{"formula": "hexagonal Zr₃RhPd₂Al₃", "sg": "P6̄2m, no. 189", "xc": "BEEF-vdW", "calculated E_gap [eV]": 0.00}
{"formula": "TaNb4Si3", "sg": "I4/mcm", "case": "(100) surface, 10.0 Å film", "xc": "DFT-HSE06", "D(E) averaged from about 0.2 eV below to about 0.2 eV above E_F [states/eV per atom]": 0.560}
{"formula": "tetragonal Y₂PtNiC", "sg": "P4/mmm, no. 123", "case": "substitutional Au on the Ni site (AuNi), on 1 of 6 sublattice sites", "xc": "DFT-PBEsol", "D(E) averaged from about 0.4 eV below to about 0.4 eV above E_F [states/eV per atom]": 0.501}
{"formula": "tetragonal TiGaAl", "sg": "I4₁/amd, no. 141", "case": "(001) facet, 18.0-Å-thick slab", "xc": "SG4", "work function φ [eV]": 4.16}
{"formula": "zircon gadolinium vanadate", "case": "(100) facet, 7.2-Å-thick slab", "xc": "DFT-HSE06", "calculated E_gap [eV]": 4.61}
{"formula": "TiAl3-type Pd₃In", "case": "substitutional Al on the In site (AlIn), on 1 of 8 sublattice sites", "xc": "DFT-PBEsol", "energy of substitution [eV]": -0.57}
{"formula": "orthorhombic La₂CoO₄", "case": "substitutional S on the O site (SO) (6-fold site), on 1 of 16 sublattice sites", "xc": "DFT-r2SCAN", "lattice parameter along the a axis [Å]": 5.534, "lattice parameter b [Å]": 12.88, "unit cell dimension c [Å]": 5.617, "doped-site bond distance d_avg, averaged over the 2 nearest neighbours [Å]": 2.111, "volume change per atom [%]": 4.772}
{"formula": "CuAl4", "sg": "R-3m", "xc": "EAM (force field)", "remark": "without LO-TO splitting", "top zone-centre optical mode [cm⁻¹]": 323}
{"formula": "rhombohedral PtNi₃GeSi₃", "sg": "R3, no. 146", "case": "substitutional Sb on the Ge site (SbGe), on 1 of 4 sublattice sites", "xc": "r2SCAN+SOC", "remark": "doubtful: the average over energy may be far from the value at the Fermi level itself, and can even change the other way", "D(E) averaged from about 0.4 eV below to about 0.4 eV above E_F [states/eV per atom]": 0.301}
{"formula": "tetragonal FePd₄", "sg": "I4/m, no. 87", "xc": "r2SCAN+rVV10", "formation enthalpy [eV atom⁻¹]": -0.13}
{"formula": "Y₂ScRh₃", "case": "(010) slab, parent-cubic {110} orientation, thickness of about 14 Å, with replacement of the outermost rhodium by cobalt", "xc": "DFT-HSE06", "calculated E_gap [eV]": 0.00}
{"formula": "ZrRhCuSi2", "sg": "F222", "xc": "DFT-r2SCAN", "lattice parameter along the a axis [Å]": 5.339, "lattice parameter b [Å]": 5.341, "unit cell dimension c [Å]": 10.33, "calculated density [g cm⁻³]": 7.074, "average distance from each atom to its closest neighbor [Å]": 2.451, "mean bond length at the Rh site for 8-fold coordination [Å]": 2.520}
{"formula": "orthorhombic Sr₃In₂P₄", "sg": "Pnnm, no. 58", "case": "(001) facet, 6.4-Å-thick slab", "xc": "r2SCAN+D4", "conduction band minimum below the vacuum level [eV]": 3.72}
{"formula": "orthorhombic KInS₂", "sg": "Pna2₁, no. 33", "xc": "DFT-r2SCAN", "formation enthalpy [eV atom⁻¹]": -1.13}
{"formula": "LiCu3MnSe4", "sg": "P-43m", "case": "Fe substituting for Mn, 1 in 4", "xc": "PBEsol+DMFT", "maximum long-time d-shell magnetic moment in the paramagnetic phase [Bohr magnetons]": 3.830, "largest instantaneous d-shell moment m_inst [Bohr magnetons]": 3.966}
{"formula": "rhombohedral In₂Ga₂PSb₃", "sg": "R3̄m, no. 166", "case": "(112̄0) facet, 4.0-Å-thick slab", "xc": "DFT-r2SCAN", "specific surface energy [J m-2]": 0.25}